BaHf₂O₆Sn in I4̄2m was studied in SevenNet-0 (machine-learned potential), where its formation energy per atom equals -2.96 eV/atom. CoMnSe in F4̄3m was studied in LDA, where its formation energy per atom equals -0.05 eV/atom.